Simulation summary

gas-phase dissociative ionization e⁻ + BCl2(OiPr) → BCl(OiPr) + Cl⁺ + 2 e⁻ by CCSD(T)//ωB97X-D3(BJ) (remark: not checked against measurements) => thermochemical threshold energy at 0 K 18.03 eV
gas-phase ion-pair formation e⁻ + GeCl4(NHMe2) → GeCl4⁻ + HNMe2⁺ + e⁻ by r²SCAN-D4//ωB97X-D3(BJ) (remark: not checked against measurements) => thermochemical threshold energy at 0 K 6.22 eV
gas-phase dissociative electron attachment e⁻ + CMe4 → tBu⁻ + CH3, parent molecule: neopentane by PBE0-D3(BJ)//ωB97X-D3(BJ) (remark: not checked against measurements) => thermochemical threshold energy at 0 K 3.71 eV
gas-phase dissociative electron attachment e⁻ + SbH2(OMe) → SbH(OMe)⁻ + H by ωB97M-V//ωB97X-D3(BJ) (remark: not checked against measurements) => thermochemical threshold energy at 0 K 1.49 eV
dissociative electron attachment to gas-phase Mo(O2CH) giving O2CH⁻ and Mo by PBE0-D3(BJ)//ωB97X-D3(BJ) (remark: not checked against measurements) => thermochemical threshold energy at 0 K 0.17 eV
gas-phase ion-pair formation e⁻ + LiMe → Li⁺ + CH3⁻ + e⁻ by ωB97M-V//ωB97X-D3(BJ) (remark: not checked against measurements) => thermochemical threshold energy at 0 K 7.42 eV
reaction Mo(O)HCl(g) + e⁻ → MoHCl(g) + O⁻(g) by CCSD(T)//ωB97X-D3(BJ) (remark: not checked against measurements; some of this molecule's thresholds have a large triples correction) => thermochemical threshold energy at 0 K 5.42 eV
Pd(OH)⁻ + O dissociation channel of electron attachment to an isolated PdO(OH) molecule by PBE0-D3(BJ)//ωB97X-D3(BJ) (remark: not checked against measurements) => thermochemical threshold energy at 0 K 1.60 eV
reaction GaCl2(NH3)(g) + e⁻ → GaCl(NH3)⁺(g) + Cl⁻(g) + e⁻ by r²SCAN-D4//ωB97X-D3(BJ) (remark: not checked against measurements) => thermochemical threshold energy at 0 K 7.17 eV
dissociative electron ionisation of an isolated GeH(OH)2 molecule into GeH(OH)⁺, neutral OH and 2 outgoing electrons by ωB97M-V//ωB97X-D3(BJ) (remark: not checked against measurements) => thermochemical threshold energy at 0 K 11.69 eV
Se(OH)2 + O⁺ + 2e⁻ channel in the electron ionization of gas-phase SeO(OH)2 by CCSD(T)//ωB97X-D3(BJ) (remark: not checked against measurements) => thermochemical threshold energy at 0 K 17.64 eV
the gas-phase dissociative ionization e⁻ + Nb(NH2)2 → Nb(NH2) + NH2⁺ + 2 e⁻ by PBE0-D3(BJ)//ωB97X-D3(BJ) (remark: not checked against measurements) => thermochemical threshold energy at 0 K 14.96 eV
reaction SiCl(OSiH3)(g) + e⁻ → SiCl(g) + SiH3O⁻(g) by CCSD(T)//ωB97X-D3(BJ) (remark: not checked against measurements) => thermochemical threshold energy at 0 K 2.27 eV
the gas-phase dissociative electron attachment e⁻ + Al(OiPr)2 → Al(OiPr) + OiPr⁻ by B2GP-PLYP-D3(BJ)//ωB97X-D3(BJ) (remark: not checked against measurements) => thermochemical threshold energy at 0 K 1.08 eV
reaction SiH(NH2)3(g) + e⁻ → SiH(NH2)2(g) + NH2⁻(g) by PBE0-D3(BJ)//ωB97X-D3(BJ) (remark: not checked against measurements) => thermochemical threshold energy at 0 K 3.99 eV
the gas-phase dissociative ionization e⁻ + (CH2SiH2)2 → C2H7Si2⁺ (SMILES [CH]1[SiH2]C[SiH2]1) (rearranged) + H + 2 e⁻, parent molecule: 1,3-disilacyclobutane by PBE0-D3(BJ)//ωB97X-D3(BJ) (remark: not checked against measurements) => thermochemical threshold energy at 0 K 10.58 eV
the gas-phase dissociative electron attachment e⁻ + Ga(EtCp)Me2 → GaMe2⁻ + EtCp by r²SCAN-D4//ωB97X-D3(BJ) (remark: not checked against measurements) => thermochemical threshold energy at 0 K 1.88 eV
gas-phase dissociative electron attachment e⁻ + InCl(OiPr) → In(OiPr)⁻ + Cl by r²SCAN-D4//ωB97X-D3(BJ) (remark: not checked against measurements) => thermochemical threshold energy at 0 K 1.94 eV
IrO + I⁺ + 2e⁻ channel in the electron ionization of gas-phase IrOI by CCSD(T)//ωB97X-D3(BJ) (remark: not checked against measurements; some of this molecule's thresholds have a large triples correction; includes a large, rough spin-orbit shift; a ground state's spin is unsure) => thermochemical threshold energy at 0 K 13.24 eV
reaction WOBr4(g) + e⁻ → WOBr3⁺(g) + Br⁻(g) + e⁻ by ωB97M-V//ωB97X-D3(BJ) (remark: not checked against measurements) => thermochemical threshold energy at 0 K 6.59 eV
gas-phase dissociative ionization e⁻ + TeMeCl → TeMe + Cl⁺ + 2 e⁻ by PBE0-D3(BJ)//ωB97X-D3(BJ) (remark: not checked against measurements) => thermochemical threshold energy at 0 K 15.62 eV
the gas-phase dissociative electron attachment e⁻ + WSF → WF⁻ + S by CCSD(T)//ωB97X-D3(BJ) (remark: not checked against measurements) => thermochemical threshold energy at 0 K 4.35 eV
gas-phase dissociative ionization e⁻ + TaF5(thf) → TaF5⁺ + THF + 2 e⁻, thf: tetrahydrofuran by PBE0-D3(BJ)//ωB97X-D3(BJ) (remark: not checked against measurements) => thermochemical threshold energy at 0 K 14.47 eV
the gas-phase dissociative ionization e⁻ + SiMe(SiH3) → SiMe + SiH3⁺ + 2 e⁻ by r²SCAN-D4//ωB97X-D3(BJ) (remark: not checked against measurements) => thermochemical threshold energy at 0 K 10.74 eV
the gas-phase ion-pair formation e⁻ + LaMeCl2 → LaMeCl⁺ + Cl⁻ + e⁻ by r²SCAN-D4//ωB97X-D3(BJ) (remark: not checked against measurements) => thermochemical threshold energy at 0 K 7.27 eV
reaction SnF2Br2(g) + e⁻ → SnFBr2⁺(g) + F⁻(g) + e⁻ by PBE0-D3(BJ)//ωB97X-D3(BJ) (remark: not checked against measurements) => thermochemical threshold energy at 0 K 9.86 eV
the gas-phase dissociative ionization e⁻ + NH2Cl → NHCl + H⁺ + 2 e⁻ by ωB97M-V//ωB97X-D3(BJ) (remark: not checked against measurements) => thermochemical threshold energy at 0 K 17.33 eV
the gas-phase dissociative electron attachment e⁻ + ZnH(OiPr) → ZnH + OiPr⁻ by ωB97M-V//ωB97X-D3(BJ) (remark: not checked against measurements) => thermochemical threshold energy at 0 K 2.04 eV
gas-phase ion-pair formation e⁻ + AlH2Me → AlH2⁺ + CH3⁻ + e⁻ by CCSD(T)//ωB97X-D3(BJ) (remark: not checked against measurements) => thermochemical threshold energy at 0 K 10.54 eV
gas-phase dissociative ionization e⁻ + Hf(OMe)4(NCMe) → Hf(OMe)4 + MeCN⁺ + 2 e⁻, NCMe: acetonitrile by ωB97M-V//ωB97X-D3(BJ) (remark: not checked against measurements) => thermochemical threshold energy at 0 K 12.17 eV
electron-induced heterolysis SO(OH) → SO⁺ + OH⁻ in the gas phase by ωB97M-V//ωB97X-D3(BJ) (remark: not checked against measurements) => thermochemical threshold energy at 0 K 11.51 eV
electron-attachment-induced OH loss from gas-phase SnH2(OH) giving SnH2⁻ by B2GP-PLYP-D3(BJ)//ωB97X-D3(BJ) (remark: not checked against measurements) => thermochemical threshold energy at 0 K 1.60 eV